Calculated properties

| formula | space group | case | functional | remark | total magnetic moment per atom [μ_B/atom] |
|---|---|---|---|---|---|
| S1 Si1 U1 | P4/nmm | +1.6% isotropic strain within the (001) plane | LDA (VWN) | - | 0.53 |
| Co-Ru-Pd compound CoRu₂Pd₃ | R32 | - | PBEsol | - | 0.37 |
| SrV₂O₅ (strontium vanadium oxide) | Pmmn | - | HISS | - | 0.00 |
| Mn-Pt compound Mn₅Pt | Cmmm | shear strain of +3.38% between the [001] and [100] directions | PBEsol | - | 0.00 |
| Fe-Al compound Fe₄Al | I4/m | - | LDA | - | 1.47 |
| CrGaB2O6 | R-3 | spins up-up-down | AM05 | - | 0.10 |
| S4 Se2 V1 Zr2 | P3m1 | - | rev-vdW-DF2 | - | 0.10 |
| C₈H₂₈F₁₀N₄O₂Ti₂ | P2₁/c | - | PBEsol+U | not the ground state | 0.00 |
| gamma-manganese sulfide | P6₃mc | pressurized to 0.5 GPa | r²SCAN | not the ground state | 2.50 |
| Mn3IrRhSe8 | Cm | - | r²SCAN | not the ground state | 0.85 |
| Gd-Ag-In compound GdAg₂In | P4/mmm | P4/mmm ordering, 67% unlike pairs | HISS | - | 1.87 |
| NpIr2Si2 | P4/nmm | +2.25% uniaxial strain along [001] | r2SCAN+SOC | not the ground state | 0.67 |
| TaMn₂AlB₄ (tantalum manganese aluminum boride) | Pmmm | - | PBEsol | - | 0.22 |
| Fe-Mn-Ni compound FeMnNi₃ | Cmcm | - | PBEsol | - | 1.62 |
| C14 NbCo₂ | - | - | BEEF-vdW | - | 0.50 |
| Fe3Pt2 | I4/mmm | on the lattice of Fe3Co2 | WC | - | 1.33 |